Task: estimate the HSE06 result for AuLiRb2H6 [I4/mmm] (-0.5% axial strain in the [100] direction).
Answer: mean atomic volume 16.5 Å^3/atom

Task: estimate the PET-MAD-S 1.6 (machine-learned potential) result for Ga4NP2As [P3m1].
Answer: ΔH_f -0.31 eV atom⁻¹

Task: estimate the LDA result for IrFe2Mn3Si6 [C2/m] (remark: doubtful: it includes the strain energy of another functional's geometry).
Answer: ΔH_f -0.55 eV atom⁻¹

Q: What does r²SCAN give for rhombohedral vanadium(III) oxide?
A: The a-axis lattice constant is 4.981 angstrom, the unit cell dimension c is 14.04 angstrom, the ρ is 4.950 g/cc, the average nearest-neighbor distance is 1.974 angstrom, the smallest first-neighbour distance of oxygen is 1.974 angstrom and the distance from oxygen to the furthest atom in its first coordination sphere is 2.068 angstrom.
When it is measured, a = 4.954, c = 14.008 Å (karelianite) and the density is 4.87 g/cm³ (corundum, given as specific gravity).